r²SCAN gives Sn3Ni2La2 in Cmcm a reflectance at 450 nm of 47 %, a reflectance at 550 nm of 47 %, a reflectance at 633 nm of 49 % and a reflectance at 650 nm of 50 %.
r²SCAN predicts that Sr2Pd5Zn5 in Pmmm has a reflectance at 450 nm of 51 %, a reflectance at 550 nm of 59 %, a reflectance at 633 nm of 65 % and a reflectance at 650 nm of 66 %.
r²SCAN predicts that Al3ZnSc4 in R-3m has a reflectance at 450 nm of 53 %, a reflectance at 550 nm of 59 %, a reflectance at 633 nm of 60 % and a reflectance at 650 nm of 60 %.
r²SCAN predicts that MoMgB4 in P6/mmm has a reflectance at 450 nm of 45 %, a reflectance at 550 nm of 46 %, a reflectance at 633 nm of 51 % and a reflectance at 650 nm of 54 %.
r²SCAN gives Y2SnSi2 in P4/mbm a reflectance at 450 nm of 49 %, a reflectance at 550 nm of 54 %, a reflectance at 633 nm of 59 % and a reflectance at 650 nm of 59 %.
r²SCAN predicts that In2Zn2Ag3 in P-1 has a reflectance at 450 nm of 78 %, a reflectance at 550 nm of 76 %, a reflectance at 633 nm of 77 % and a reflectance at 650 nm of 77 %.
r²SCAN gives RuMg23Y6 in Fm-3m a reflectance at 450 nm of 69 %, a reflectance at 550 nm of 70 %, a reflectance at 633 nm of 69 % and a reflectance at 650 nm of 69 %.
r²SCAN predicts that Al4AuPtY2 in Amm2 has a reflectance at 450 nm of 54 %, a reflectance at 550 nm of 55 %, a reflectance at 633 nm of 56 % and a reflectance at 650 nm of 56 %.
r²SCAN predicts that CuRh3Sr2Sb4 in P-4m2 has a reflectance at 450 nm of 34 %, a reflectance at 550 nm of 44 %, a reflectance at 633 nm of 53 % and a reflectance at 650 nm of 56 %.
r²SCAN predicts that AlCuPd4 in Cmmm has a reflectance at 450 nm of 53 %, a reflectance at 550 nm of 59 %, a reflectance at 633 nm of 64 % and a reflectance at 650 nm of 64 %.
r²SCAN predicts that Rh2Mg2Sc in Cmmm has a reflectance at 450 nm of 42 %, a reflectance at 550 nm of 54 %, a reflectance at 633 nm of 63 % and a reflectance at 650 nm of 65 %.
r²SCAN predicts that BaLaAg2 in Pmn21 has a reflectance at 450 nm of 44 %, a reflectance at 550 nm of 48 %, a reflectance at 633 nm of 51 % and a reflectance at 650 nm of 52 %.
r²SCAN gives Au4Cu2Pd5 in C2/m a reflectance at 450 nm of 54 %, a reflectance at 550 nm of 60 %, a reflectance at 633 nm of 64 % and a reflectance at 650 nm of 65 %.
r²SCAN gives Rh2SrH7 in Cmmm a reflectance at 450 nm of 43 %, a reflectance at 550 nm of 57 %, a reflectance at 633 nm of 58 % and a reflectance at 650 nm of 58 %.
r²SCAN predicts that GdCuSi in P63/mmc has a reflectance at 450 nm of 32 %, a reflectance at 550 nm of 37 %, a reflectance at 633 nm of 56 % and a reflectance at 650 nm of 58 %.
r²SCAN predicts that ZnPdTi in P4/nmm has a reflectance at 450 nm of 58 %, a reflectance at 550 nm of 64 %, a reflectance at 633 nm of 65 % and a reflectance at 650 nm of 64 %.